Computed values

| compound | case | theory | remark | ΔG at 25 °C from the lower to the upper of the two points defining the ωB97M-V barrier [kJ/mol] |
|---|---|---|---|---|
| aqueous-phase scission of the yttrium–oxygen bond in Y(OH)$_{2}$(H$_{2}$O)-OY(OH)$_{2}$(H$_{2}$O) (a molecular model for Y$_{2}$O$_{3}$) by H$_{3}$PO$_{4}$ | 3 additional explicit waters, etchant concentration 1 mol/L, via initial coordination of the entering group to the metal | B3LYP-D4/C-PCM | this method missed its lab check; the metal has fewer neighbors than in many solids, so may react far more easily than its film; the metal may hold too few waters; ωB97M-V's barriers on metals are below measured ones; forms with a further bridge, which can be much lower, were left out | 54.1 |
| the aqueous cleavage of the Zn-Te bond of Zn(OH)(H2O)2-TeH (a cluster model of ZnTe) by HF | 3 further explicit waters, etchant at 1 mol/L, a path on which the metal first binds the new group | B3LYP-D4/C-PCM | this method missed its lab check; a structure keeps a stray imaginary mode; the metal has fewer neighbors than in many solids, so may react far more easily than its film; the metal may hold too few waters; ωB97M-V's barriers on metals are below measured ones | 59.4 |
| Si–O bond cleavage in SiF$_{3}$-OTi(OH)$_{3}$ (titanium silicate cluster model) by HF$_{2}$⁻ in aqueous solution | microsolvated by 3 extra waters, 1 mol/L etchant, associative route | B3LYP-D4/C-PCM | this method missed its lab check; the metal has fewer neighbors than in many solids, so may react far more easily than its film; the metal may hold too few waters; forms with a further bridge, which can be much lower, were left out | 40.8 |
| Si(NH$_{2}$)$_{2}$(OH)-NHSiH$_{3}$ + H$_{3}$PO$_{4}$ reaction in water (Si–N bond breaking, silicon nitride cluster model) | no explicit water beyond the model, etchant concentration 1 mol·L⁻¹, associative mechanism | B3LYP-D4/C-PCM | this method missed its lab check; probably overstates the barrier, as another protonated group would leave first; ωB97M-V's Si-N barriers are far below those from measured etch rates | 38.6 |
| aqueous cleavage of the Ge-H bond of GeH3-H by F⁻ with NH4⁺ | 1 M pre-complexed etchant, +3 explicit H2O, direct reaction, no adduct formed | B3LYP-D4/C-PCM | this method missed its lab check; ωB97M-V's barriers for Ge and SiGe are far above those from measured etch rates | 152.7 |
| attack of HF$_{2}$⁻(aq) that breaks the Sc–O bond of Sc(OH)$_{2}$(H$_{2}$O)-OSi(OH)$_{3}$ (a cluster representing scandium silicate) | 3 additional explicit waters, etchant concentration 1 mol/L, via initial coordination of the entering group to the metal | B3LYP-D4/C-PCM | this method missed its lab check; the metal has fewer neighbors than in many solids, so may react far more easily than its film; the metal may hold too few waters; ωB97M-V's barriers on metals are below measured ones; forms with a further bridge, which can be much lower, were left out | 42.5 |
| Si–O bond cleavage by aqueous F⁻ in the low-k organosilicate cluster model Si(CH$_{3}$)F$_{2}$-OSiH$_{3}$ | microsolvated by 3 extra waters, 1 mol/L etchant, associative route | B3LYP-D4/C-PCM | this method missed its lab check; rough, as its top isn't a saddle | 90.5 |
| the aqueous cleavage of the Zr-O bond of ZrF3-OZr(OH)3 (a cluster model of ZrO2) by H3PO4 | 3 further explicit waters, etchant at 1 mol/L, a path on which the metal first binds the new group | B3LYP-D4/C-PCM | this method missed its lab check; the metal has fewer neighbors than in many solids, so may react far more easily than its film; the metal may hold too few waters; ωB97M-V's barriers on metals are below measured ones; forms with a further bridge, which can be much lower, were left out | 52.0 |
| the aqueous cleavage of the Si-C bond of SiF3-CH2NH2 (a cluster model of a low-k film, as made or after a plasma) by HF | 3 further explicit waters, etchant at 1 mol/L, associative path | B3LYP-D4/C-PCM | this method missed its lab check | 133.1 |
| aqueous cleavage of the Si-N bond of the silicon-rich nitride cluster model Si(SiH$_{3}$)$_{2}$(NH$_{2}$)-NHSiH$_{3}$ by H$_{3}$PO$_{4}$ | microsolvated by 3 extra waters, 1 mol/L etchant, associative route | B3LYP-D4/C-PCM | this method missed its lab check; rough, as its top isn't a saddle; ωB97M-V's Si-N barriers are far below those from measured etch rates | 10.7 |
| the aqueous oxidation of the Si-Si bond of SiH(OH)2-SiH3 (a cluster model of silicon) by ClO⁻ | 3 further explicit waters, etchant at 1 mol/L, multistep oxidation | B3LYP-D4/C-PCM | this method missed its lab check; only the oxidant's O transfer was searched, and its Cl transfer may be much faster | 29.6 |
| aqueous Si-B bond cleavage of SiF$_{3}$-BH$_{3}$⁻ (boron-doped silicon cluster model) by OH⁻ | microsolvated by 3 extra waters, 1 mol/L etchant, associative route | B3LYP-D4/C-PCM | this method missed its lab check; continuum solvation is poor at so high a charge | 125.4 |
| wet-etch step in which HF, with H$_{3}$O⁺ present, breaks the Si-Si bond of SiF$_{2}$-Si on an edge of a ten-atom silicon cluster terminated by H (cluster model of the (100) Si face), in aqueous solution | 3 additional explicit water molecules, 1 M preassociated etchant, associative pathway | B3LYP-D4/C-PCM | this method missed its lab check; B3LYP-D4 and ωB97M-V disagree, so the saddle may be misplaced | 126.7 |
| cleavage of the W–O bond by aqueous F⁻ in the WO$_{2}$(OH)-OWO$_{2}$OH cluster model of WO$_{3}$ | 4 additional explicit waters, etchant concentration 1 mol/L, via initial coordination of the entering group to the metal | B3LYP-D4/C-PCM | this method missed its lab check; the metal has fewer neighbors than in many solids, so may react far more easily than its film; the metal may hold too few waters; ωB97M-V's barriers on metals are below measured ones; forms with a further bridge, which can be much lower, were left out | 24.3 |
| hydrolytic cleavage of the silicon–nitrogen bond of the SiCN model compound Si(CH$_{3}$)(OH)$_{2}$-NHSiH$_{3}$ facilitated by aqueous NH$_{3}$ | microsolvated by 3 extra waters, 1 mol/L etchant, associative route | B3LYP-D4/C-PCM | this method missed its lab check; ωB97M-V's Si-N barriers are far below those from measured etch rates | 89.1 |
| the aqueous cleavage of the Si-N bond of Si(NH2)2(OH)-NHSiH3 (a cluster model of silicon nitride) by water | 2 further explicit waters, in pure water, associative path | B3LYP-D4/C-PCM | this method missed its lab check; ωB97M-V's Si-N barriers are far below those from measured etch rates | 68.1 |
| cleavage of the Si–O bond by aqueous F⁻ in the Si(OH)$_{2}$F-OSi(OH)$_{3}$ cluster model of SiO$_{2}$ | microsolvated by 2 extra waters, 1 mol/L etchant, associative route | B3LYP-D4/C-PCM | this method missed its lab check | 56.4 |
| the aqueous cleavage of the Si-N bond of SiF2-NH in the ring SiF2NH(SiH2NH) (a cluster model of silicon nitride) by HF | 3 further explicit waters, etchant at 1 mol/L, associative path | B3LYP-D4/C-PCM | this method missed its lab check; ωB97M-V's Si-N barriers are far below those from measured etch rates | 32.3 |
| wet-etch step in which HCl in water breaks the Al-As bond of the AlAs cluster model AlCl2(H2O)-AsH2 | via initial addition of the incoming ligand to the metal, 1 M etchant as a preformed complex, 3 added explicit waters | B3LYP-D4/C-PCM | this method missed its lab check; the metal has fewer neighbors than in many solids, so may react far more easily than its film; the metal may hold too few waters; ωB97M-V's barriers on metals are below measured ones | 44.2 |
| edge-site Si(OH)F-Si bond of a Si10 cluster model of H-terminated Si(100), oxidized in water by H$_{2}$O$_{2}$ + F⁻ | stepwise oxidation by 1 molar preassociated etchant with 3 added explicit waters | B3LYP-D4/C-PCM | this method missed its lab check | 41.2 |
| wet-etch step in which aqueous HF$_{2}$⁻ breaks the Ti-O bond of the TiO$_{2}$ cluster model Ti(OH)$_{3}$-OTi(OH)$_{3}$ | 6 additional explicit waters, etchant concentration 1 mol/L, via initial coordination of the entering group to the metal | B3LYP-D4/C-PCM | this method missed its lab check; a lower path may exist; the metal has fewer neighbors than in many solids, so may react far more easily than its film; the metal may hold too few waters; ωB97M-V's barriers on metals are below measured ones; forms with a further bridge, which can be much lower, were left out | 40.2 |
| the aqueous cleavage of the Zr-O bond of Zr(OH)3-OZr(OH)3 (a cluster model of ZrO2) by F⁻ | no further explicit waters, etchant at 1 mol/L, a path on which the metal first binds the new group | B3LYP-D4/C-PCM | this method missed its lab check; the metal has fewer neighbors than in many solids, so may react far more easily than its film; the metal may hold too few waters; with so few waters the barrier may be far off; ωB97M-V's barriers on metals are below measured ones; forms with a further bridge, which can be much lower, were left out | 88.7 |
| Zr(OH)$_{3}$–OZr(OH)$_{3}$ + H2O (aqueous Zr–O cleavage, ZrO$_{2}$ cluster model) | pure-water hydrolysis, 2 explicit water molecules added | B3LYP-D4/C-PCM | this method missed its lab check; rough, as its top isn't a saddle; the metal has fewer neighbors than in many solids, so may react far more easily than its film; the metal may hold too few waters; ωB97M-V's barriers on metals are below measured ones; forms with a further bridge, which can be much lower, were left out | 42.9 |
| aqueous cleavage of the Si-O bond of SiF-O at a corner of the prism Si6O9, on the edge between its two triangles, whose other corners bear H (a cluster model of SiO2) by acid hydrolysis with H3O⁺ | microsolvated by 3 extra waters, 1 mol/L etchant, associative route | B3LYP-D4/C-PCM | this method missed its lab check; a structure keeps a stray imaginary mode; probably too high, as the hydronium must stay beside the bond | 111.5 |
| aqueous cleavage of the Si-O bond of Si(OSiH3)2(O⁻)-OSiH3 (a cluster model of SiO2 in an alkali) by OH⁻ | microsolvated by 3 extra waters, 1 mol/L etchant, associative route | B3LYP-D4/C-PCM | this method missed its lab check; continuum solvation is poor at so high a charge | 85.6 |
| neutral-water cleavage of the Si-Si bond in SiH$_{3}$-SiH$_{3}$, a cluster model for silicon, in the aqueous phase | associative mechanism, in pure water, 6 extra water molecules treated explicitly | B3LYP-D4/C-PCM | this method missed its lab check | 131.8 |
| Si–Si oxidation in SiF$_{3}$–Si(OH)$_{3}$ (Si cluster model) by CH3COOOH(aq) | 3 additional explicit water molecules, 1 M etchant, stepwise oxidation | B3LYP-D4/C-PCM | this method missed its lab check | 10.4 |
| H$_{2}$O$_{2}$-mediated oxidation of the Si-Si bond of SiF$_{3}$-SiF$_{3}$ (cluster model for Si) in water | 3 additional explicit water molecules, 1 M etchant, stepwise oxidation | B3LYP-D4/C-PCM | this method missed its lab check | 10.1 |
| wet-etch step in which aqueous H$_{2}$O$_{2}$ breaks the Zr-O bond of the ZrO$_{2}$ cluster model Zr(OH)$_{2}$F-OZr(OH)$_{3}$ while keeping its own O-O bond | 3 additional explicit waters, etchant concentration 1 mol/L, via initial coordination of the entering group to the metal | B3LYP-D4/C-PCM | this method missed its lab check; the metal has fewer neighbors than in many solids, so may react far more easily than its film; the metal may hold too few waters; ωB97M-V's barriers on metals are below measured ones; forms with a further bridge, which can be much lower, were left out | 41.6 |
| the aqueous cleavage of the Si-N bond of SiF3-N(SiH3)2 (a cluster model of silicon nitride) by HF | 2 further explicit waters, etchant at 1 mol/L, associative path | B3LYP-D4/C-PCM | this method missed its lab check; ωB97M-V's Si-N barriers are far below those from measured etch rates | 40.3 |
| aqueous-phase scission of the molybdenum–oxygen bond in MoO$_{2}$(OH)-OMoO$_{2}$OH (a molecular model for MoO$_{3}$) by HF | 6 additional explicit waters, etchant concentration 1 mol/L, via initial coordination of the entering group to the metal | B3LYP-D4/C-PCM | this method missed its lab check; the metal has fewer neighbors than in many solids, so may react far more easily than its film; the metal may hold too few waters; ωB97M-V's barriers on metals are below measured ones; forms with a further bridge, which can be much lower, were left out | 42.0 |
| the aqueous cleavage of the Mo-O bond of MoO2(OH)-OMoO2OH (a cluster model of MoO3) by acid hydrolysis with H3O⁺ | no further explicit waters, etchant at 1 mol/L, hydrolysis | B3LYP-D4/C-PCM | this method missed its lab check; rough, as its top isn't a saddle; the metal has fewer neighbors than in many solids, so may react far more easily than its film; the metal may hold too few waters; with so few waters the barrier may be far off; ωB97M-V's barriers on metals are below measured ones; forms with a further bridge, which can be much lower, were left out | 41.5 |